1. ZrV₃O₉ (zirconium vanadium oxide) in #4: r²SCAN+U (remark: the magnetic order is undecided) max. atomic moment 0.72 μB, saturation magnetization 0.067 T, lowest energy among non-FM spin configurations, referenced to FM 0.0 meV per magnetic atom